Simulation summary

According to rVV10, GeSn2Se6 (C2/m) (remark: without LO-TO splitting) has a highest-frequency Γ mode without LO–TO splitting of 228 cm⁻¹. At the PET-OMat-S+D3(BJ) (machine-learned potential) level, TeS (P1) ((001)-plane biaxial strain: -2%) shows an E_strained − E_unstrained of 1.982 meV atom⁻¹ and a mean in-plane stress σ∥ (positive = tensile) of -0.620 GPa. According to r²SCAN, Hf4C3N (Pm-3m) has an electron-phonon mass enhancement parameter λ of 0.335 and an electronic mean free path at T = 300 K of 12.59 nm. At the r²SCAN level, Pb5S2Se2Te (R3m) (+1% uniaxial strain along [0001]) (remark: without LO-TO splitting) shows a highest-frequency Γ mode without LO–TO splitting of 221 cm⁻¹. According to HSE06, CaZn2In (P4/mmm) (remark: without LO-TO splitting) has a highest-frequency Γ mode without LO–TO splitting of 206 cm⁻¹. According to r²SCAN, FeCr2SnO6 (R3) has a total magnetic moment per atom of 0.2 μB per atom. According to r²SCAN, rock-salt strontium oxide (Fm-3m) ((110)-plane biaxial strain: -2.4%) has a lowest zone-center optical phonon frequency (negative if imaginary) of 214.4 cm⁻¹. At the HSE06 level, MoPt3Al2 (P4/mmm) (constrained to the MoRh3Al2 lattice) shows a computed bandgap energy of 0.0 eV. According to r²SCAN+D3(BJ), Cd4SnGeO8 (C2/m) has a mean atomic volume of 13 A^3/atom. At the DD-RSH-CAM level, LuAu2GaS4 (I-4) shows a computed bandgap energy of 2.1 eV. According to r²SCAN, AgSb (Fm-3m) has a density ρ of 8.055 g/cm3, an average nearest-neighbor distance of 2.871 Å, a unit-cell edge length a of 5.742 Å and a ⟨dNN⟩ (Ag site, 6-fold coordination) of 2.871 Å. At the SevenNet-0 (machine-learned potential) level, Cs2SbO3F (I4mm) shows a lowest zone-center optical phonon frequency (negative if imaginary) of 62.10 cm⁻¹.